DFT results

r2SCAN meta-GGA run on Ca2LaNi (space group No. 38) finished: spectral width of the hyperbolic regime = 0.00 eV, absorptive part ε2 of the interband dielectric function averaged from 800 to 2500 nm = 34
r2SCAN+rVV10 run on AsBa2Pd2 (space group No. 12) finished: V/N = 28.3 Å^3/atom
r2SCAN meta-GGA run on Pt3Sn5Y2 (space group No. 72) finished: NN Pt–Sn separation = 2.56 Å, NN Y–Sn separation = 3.16 Å
r2SCAN meta-GGA run on CuRh2Sb (space group No. 139) finished: density of states at the Fermi level with spin-orbit coupling = 0.32 per eV per atom